DFT results

[anisotropic Eliashberg theory in r²SCAN] monoclinic Re4Mo3W in #5: Tc within anisotropic Migdal-Eliashberg theory at the r2SCAN level = 17.7 K
[Boltzmann equation in r²SCAN] orthorhombic zinc tin nitride in #26: wave-like tunneling fraction of the lattice thermal conductivity at 300 K from the Boltzmann transport equation with r2SCAN = 0.17 %, max/min LTC anisotropy at 300 K (DFT-r2SCAN + BTE) = 1.30, lattice thermal conductivity along the least conductive direction at 300 K (BTE, r2SCAN) = 47.48 W/m-K, ⟨Γ/ω⟩ (phonon BTE, r2SCAN, 300 K) = 0.40 %, r2SCAN direction-averaged lattice thermal conductivity κ_L at 300 K = 53.8 W/m-K
[HSE06, on the structure from r²SCAN+U, of the electrons alone, at long wavelengths] orthorhombic Ti8Fe4GdCa2NaO24 in #25: refr. index = 2.332, birefringence magnitude = 0.078
[HSE] orthorhombic WMg3N4 in #31: calculated minimum direct band gap = 4.98 eV
[AMSET without the carriers' screening of phonons (r²SCAN's bands fitted to HSE06's, with spin-orbit coupling)] monoclinic PtAg2O3 in #8, temperature: 900, bands: hse06, carriers: electrons, doping: 19: Seebeck coefficient calculated with AMSET at 900 K and an electron concentration of 10¹⁹ cm⁻³ = -454 μV K⁻¹, AMSET-calculated power factor (PF) at 900 K, maximised over electron concentration = 19.7 μW/(cm K²), AMSET power factor at 900 K and optimal electron doping along the most favourable axis = 24.5 μW/(cm K²), n-type power factor anisotropy at 900 K (AMSET, best-axis peak over worst-axis value at the same doping) = 2.0, peak dimensionless figure of merit for electron carriers at 900 K with an assumed phonon thermal conductivity κ_ph = 1.04
[r²SCAN] Ba2SrFeMo2O9 in P4mm: calculated E_g = 0.00 eV
[vdW-DF3-opt2] Ga4Si2As2TeSe3 in P3m1: atomic volume = 24.9 Å3/atom
[perturbation theory (r²SCAN)] triclinic Re5NbTe8 in #1, temperature: 600, bands: hse06, carriers: holes, doping: 19: AMSET input high-frequency relative permittivity = 15.9
[perturbation theory (r²SCAN)] orthorhombic Sn3CsAs3 in #62, temperature: 900, bands: hse06, carriers: electrons, doping: 19: AMSET input high-frequency relative permittivity = 10.1
[r²SCAN+U] monoclinic Ni4VO8PF2 in #9: total magnetic moment per atom = 0.00 μB/atom
[r²SCAN+rVV10] orthorhombic Al2O2Se in #36: enthalpy of formation = -2.48 eV atom⁻¹
[HSEsol] triclinic SnYKS4 in #2: ε_inf = 4.52, lowest Γ-point optical vibrational wavenumber = 64 cm-1, highest phonon frequency at Γ with the non-analytical term correction = 345 cm-1
[r²SCAN+U] rhombohedral VTaMg2O6 in #146: total magnetic moment per atom = 0.00 μB/atom
[r²SCAN] monoclinic BiNa2SbS4 in #11, (121) facet: surface formation energy = 0.29 J/m2
[r²SCANh] monoclinic Zn3Te2S in #9: static dielectric constant = 9.8
[HSE06, on the structure from r²SCAN, of the electrons alone, at long wavelengths] trigonal Ru2SrO6 in #162: birefringence magnitude = 0.974, refr. index = 2.522